PbLa5SiO12 (C2); r²SCAN; D(E) averaged from about 0.4 eV below to about 0.4 eV above E_F: 0.593 states/eV per atom; G_VRH: 51.05 GPa; E_Hill: 135.6 GPa; max. Γ phonon freq. (computed cell): 619.6 cm⁻¹; ν_VRH: 0.328; longitudinal sound velocity v_l (polycrystalline): 5.602 km s⁻¹
AlIn2N2As (Imm2), N(As)[0], 30-atom host supercell; r²SCAN; D(E) averaged from about 0.4 eV below to about 0.4 eV above E_F: 0.055 states/eV per atom
Ba-Au-Cu compound Ba2AuCu (Amm2); vdW-DF3-opt2; D(E) averaged from about 0.4 eV below to about 0.4 eV above E_F: 0.719 states/eV per atom
ZrCrB (P4/nmm); LDA; D(E) averaged from about 0.4 eV below to about 0.4 eV above E_F: 0.630 states/eV per atom
palladium nickel selenide (PdNi5Se8) (I-4m2), Pd(Se)[0] (next to 4 Ni), 28-atom host supercell; optPBE-vdW; D(E) averaged from about 0.4 eV below to about 0.4 eV above E_F: 0.572 states/eV per atom
Ti-Al compound Ti5Al (Cmmm); r²SCAN; D(E) averaged from about 0.4 eV below to about 0.4 eV above E_F: 1.179 states/eV per atom; G_VRH: 55.11 GPa; E_Hill: 142.8 GPa; ν_VRH: 0.295; longitudinal sound velocity v_l (polycrystalline): 6.585 km s⁻¹; speed of sound (shear waves, polycrystal): 3.549 km s⁻¹
Pt-Cu-Al compound Pt2CuAl3 (P-4m2), V(Al)[0] (next to 5 Al, 1 Cu and 4 Pt), 24-atom host supercell; r2SCAN+SOC; D(E) averaged from about 0.4 eV below to about 0.4 eV above E_F: 0.371 states/eV per atom
InTe-II, Sn(In), 1 out of 16; r2SCAN+SOC; D(E) averaged from about 0.4 eV below to about 0.4 eV above E_F: 0.430 states/eV per atom
B11 AuTi (P4/nmm), Ag(Au), dopant: Ag, 25%; r²SCAN; D(E) averaged from about 0.4 eV below to about 0.4 eV above E_F: 0.541 states/eV per atom
Sc-V-Ir compound ScVIr6 (P4/mmm); r²SCAN; D(E) averaged from about 0.4 eV below to about 0.4 eV above E_F: 0.753 states/eV per atom; alloy formation enthalpy from the Pm-3m parent compounds VIr3 and ScIr3: -14.78 meV/atom
vanadium sulfide (V5S4) (I4/m), Na(V) (7-fold site), 1 out of 15; PBEsol (remark: doubtful: the average over energy may be far from the value at the Fermi level itself, and can even change the other way); D(E) averaged from about 0.4 eV below to about 0.4 eV above E_F: 0.598 states/eV per atom
strontium magnesium iridium oxide (SrMgIrO6) (P312); LAK; D(E) averaged from about 0.4 eV below to about 0.4 eV above E_F: 0.536 states/eV per atom